formula  system  method  remark  desorption energy (E_des) of the etch product [eV]
amorphous-phase Al2O3, θ(F) = 7.2 nm⁻²  reaction Al(CH3)* + 2 F* → Al vacancy + AlF2(CH3)(g) at a top Al atom (originally bonded to 2 O and 2 F), lateral cell area of 1.11 nm²  HSE06-D3(BJ)//r2SCAN+rVV10  not checked against measurements; one patch of a glass that a learned potential made; the surface is metastable, as it has a lower form  3.10
(0001) LaF3  reaction La(CO)2* + 3 F* → La vacancy + LaF3(CO)2(g) at a top La atom (originally bonded to 9 F), lateral cell area of 1.33 nm²  r2SCAN+rVV10  not checked against measurements; a state may be metastable  3.67
GaF3(01-12) with one added GaF3 unit  reaction Ga(hfac)3* → Ga(hfac)3(g) at the added Ga atom (originally bonded to 6 F), 2.01 nm² cell  rev-vdW-DF2//r2SCAN+rVV10  not checked against measurements; a state may be metastable  1.56
(100)-oriented β-ZrF4 surface  reaction Zr(NH3)2* + 4 F* → Zr vacancy + ZrF4(NH3)2(g) at a top Zr atom (originally bonded to 6 F), lateral cell area of 1.54 nm²  rev-vdW-DF2//r2SCAN+rVV10  not checked against measurements  3.30